Calculated properties

Compound, Symmetry, Functional, Remark, E − E(Pmmn) [meV/atom]
Au2InSn, R3m, optB88-vdW, doubtful: it includes the strain energy of another functional's geometry, 74.21